decomposition of surface-bound CH$_3$OH to surface-bound CH$_3$O and H on Mo(321) with 3.0 coadsorbed (CH$_3$)$_3$CN per nm², in-plane cell area 1.67 nm² | RPBE//rev-vdW-DF2 (remark: the layer has a lower arrangement that the search missed; the search may have missed a lower arrangement of the layer) | E$_a$ from the adsorbed reactant 0.43 eV | E$_a$,rev (from separately adsorbed products) 2.01 eV
the reaction Rh(CH2CHCH)(CO)2* → Rh(CO)2* + CH2CHCH* on Rh(100) | rev-vdW-DF2 (remark: this method missed its lab check) | E$_a$ from the adsorbed reactant 0.20 eV
elementary step chd* → cyclo[CH$_2$CHCHCHCHCH]* + H* on Ir(111) with coadsorbed CO at 5.8 per nm², 1.03 nm² cell, chd: 1,3-cyclohexadiene | rev-vdW-DF2 (remark: this method missed its lab check on clean surfaces' barriers; the layer rearranges into a higher form than its reference, and a lower one may exist) | E$_a$ from the adsorbed reactant 0.59 eV | ΔE$_{TS}$ relative to the clean surface (gas-phase reference for both) 0.84 eV